Simulation summary

Pca2_1 Hf$_{0.5}$Zr$_{0.5}$O$_{2}$ (111) slab in vacuum (5 cation layers), polarization along c, alternating Hf and Zr planes, 2 O per 45 Å² cell on each surface replaced by 2 F each by r2SCAN+rVV10 (remark: not checked against measurements) → mean bond length of F bound to 1 cation (at the polarization's negative face) 1.89 Å, mean Bader charge of F bound to 1 cation (at the polarization's negative face) -0.67 e, ⟨d$_{M}$–F⟩ for μ_2-F at the negative polar surface 2.12 Å, mean atoms-in-molecules (AIM) charge per F atom bonded to 2 cations at the negative (P−) polar face -0.75 e, ⟨d$_{M}$–O⟩ for μ_3-O at the negative polar surface 2.12 Å, mean atoms-in-molecules (AIM) charge per O atom bonded to 3 cations at the negative (P−) polar face -1.31 e